DFT results

According to r²SCAN, N on C's site next to interstitial N in 4H-SiC (P63mc) (4H polytype, charge 0, on the C site with 4 Si at 1.88 to 1.90 Å) (remark: such values missed their lab check) has a mean C 1s BE shift vs. defect-free bulk in the initial-state approximation (2 atoms 3.0 Å from the defect centre, lower-valued of 2 groups at this distance) of 0.03 eV, an initial-state ΔEB(C 1s) w.r.t. perfect crystal (avg. of 2 atoms at r = 3.0 Å from defect center, higher-valued of 2 site types at this r) of 0.26 eV, a C 1s XPS binding energy shift from the pristine host (initial-state approximation, one atom 3.1 Å away from the defect center) of 0.33 eV, a C 1s BE(defective) − BE(pristine), initial state only, single atom, 4th highest value of 4 kinds of site at 3.2 Å from the defect centre of -0.33 eV, an initial-state C 1s core-level binding-energy shift relative to the perfect crystal, averaged over 3 atoms 3.2 Å from the defect center (3rd highest value among 4 site types at that distance) of -0.22 eV and a C 1s BE shift vs. defect-free bulk in the initial-state approximation (single atom 3.2 Å from the defect centre, 2nd highest in value of 4 environments at this distance) of -0.18 eV.